Calculated properties

PBEsol predicts that Zn3Al2Ge3N8 (Pm) (-2.4% uniaxial strain along [100], other dimensions held) has an average nearest-neighbor distance of 1.843 Å, a minimum first-shell distance around Ge of 1.757 Å and a d_max from Ge to its first coordination shell of 1.960 Å.
PBE predicts that SiGe7 (Amm2) (+2.4% shear strain between [100] and [010]) has an average nearest-neighbor distance of 2.459 Å, a minimum first-shell distance around Ge of 2.440 Å and a d_max from Ge to its first coordination shell of 2.498 Å.
PBEsol gives hexagonal SnAlAg2 (P-6m2) (remark: doubtful) an average nearest-neighbor distance of 2.708 Å and a lattice parameter c of 5.528 Å.
PBE gives monoclinic TaLiO3 (C2/c) (-3% biaxial strain in the (100) plane, other dimensions held) an average nearest-neighbor distance of 1.948 Å, a minimum first-shell distance around Li of 1.929 Å and a d_max from Li to its first coordination shell of 2.123 Å.
PBEsol predicts that rhombohedral Zn3Cd2S3Te2 (R3m) (+1% biaxial strain in the (11-20) plane, other dimensions held) has an average nearest-neighbor distance of 2.451 Å, a minimum first-shell distance around Cd of 2.512 Å and a d_max from Cd to its first coordination shell of 2.817 Å.
PBEsol gives hexagonal CdTe (+1% biaxial strain in the (0001) plane, other dimensions held) an average nearest-neighbor distance of 2.830 Å, a minimum first-shell distance around Te of 2.830 Å and a d_max from Te to its first coordination shell of 2.831 Å.
PBEsol predicts that AgInSSe (Cc) (on the lattice of AgGaSSe) has an average nearest-neighbor distance of 2.433 Å and an average nearest-neighbor distance at the 4-coordinate In site of 2.492 Å.
PBEsol predicts that tetragonal GeZrTi2O8 (P-4m2) (on the lattice of HfZrTi2O8) has an average nearest-neighbor distance of 1.948 Å and an average nearest-neighbor distance at the 4-coordinate Ge site of 1.932 Å.
PBE predicts that TiNi (Pm-3m) (on the lattice of TiPt) has an average nearest-neighbor distance of 2.752 Å and an average nearest-neighbor distance at the 8-coordinate Ni site of 2.752 Å.
PBE+D3(BJ) predicts that hexagonal ZrSeTe (P-6m2) (+2% uniaxial strain along [11-20], other dimensions held) has an average nearest-neighbor distance of 2.809 Å, a minimum first-shell distance around Se of 2.731 Å and a d_max from Se to its first coordination shell of 2.743 Å.
PBEsol predicts that tetragonal In2PAs (P-4m2) (+4.5% uniaxial strain along [001], other dimensions held) has an average nearest-neighbor distance of 2.615 Å, a minimum first-shell distance around As of 2.661 Å and a d_max from As to its first coordination shell of 2.661 Å.
PBEsol predicts that NbAs (I41md) (+3% uniaxial strain along [100], other dimensions held) has an average nearest-neighbor distance of 2.626 Å, a minimum first-shell distance around Nb of 2.617 Å and a d_max from Nb to its first coordination shell of 2.642 Å.
PBEsol predicts that hexagonal GeO2 (P6_3/mmc) (remark: doubtful) has an average nearest-neighbor distance of 1.735 Å, a cell length a of 5.668 Å, a lattice parameter c of 9.255 Å and an average nearest-neighbor distance at the 4-coordinate Ge site of 1.735 Å.
PBE gives delta-WN (P-6m2) (+1.6% uniaxial strain along [1-100], other dimensions held) an average nearest-neighbor distance of 2.211 Å, a minimum first-shell distance around W of 2.211 Å and a d_max from W to its first coordination shell of 2.222 Å.
PBEsol predicts that BaBr2 (P-62m) (on the lattice of BaCl2) has an average nearest-neighbor distance of 3.114 Å and a d_avg (Br site to first-shell neighbours) of 3.364 Å.
PBE gives orthorhombic MoNbN2 (Pmm2) (on the lattice of WMoN2) an average nearest-neighbor distance of 2.195 Å and an average nearest-neighbor distance at the 6-coordinate Nb site of 2.200 Å.
PBEsol gives α-W2C (P-3m1) (+1.6% biaxial strain in the (0001) plane, other dimensions held) an average nearest-neighbor distance of 2.130 Å, a minimum first-shell distance around W of 2.130 Å and a d_max from W to its first coordination shell of 2.130 Å.
PBE gives Pb3S2Se (C2/m) (+3% shear strain between [001] and [010]) an average nearest-neighbor distance of 3.009 Å, a minimum first-shell distance around Se of 3.067 Å and a d_max from Se to its first coordination shell of 3.113 Å.
PBEsol gives Ga2AlN3 (P63mc) (-3% biaxial strain in the (10-10) plane, other dimensions held) an average nearest-neighbor distance of 1.880 Å, a minimum first-shell distance around Al of 1.856 Å and a d_max from Al to its first coordination shell of 1.881 Å.
rev-vdW-DF2 gives orthorhombic SnWSe4 (Pmn2_1) (on the lattice of WSnS4) an average nearest-neighbor distance of 2.532 Å and a d_avg (Se site to first-shell neighbours) of 2.598 Å.
rev-vdW-DF2 gives a two-dimensional crystal of GeSb2Se4 (+0.75% biaxial strain in its plane) an average nearest-neighbor distance of 2.790 Å, a thickness between the outermost atoms of 10.45 Å, a minimum first-shell distance around Sb of 2.801 Å and a d_max from Sb to its first coordination shell of 3.005 Å.
PBEsol predicts that β-Fe2PO5 (+2% biaxial strain in the (001) plane, other dimensions held) has an average nearest-neighbor distance of 1.744 Å, a minimum first-shell distance around P of 1.551 Å and a d_max from P to its first coordination shell of 1.552 Å.
PBEsol predicts that monoclinic Pt6Pd2GeSi7 (Pm) (on the lattice of Pd2Ni6GeSi7) has an average nearest-neighbor distance of 2.347 Å.
PBEsol gives tetragonal GaSc4YN6 (P4mm) (on the lattice of YSc4InN6) an average nearest-neighbor distance of 2.166 Å and an average nearest-neighbor distance at the 5-coordinate Ga site of 2.238 Å.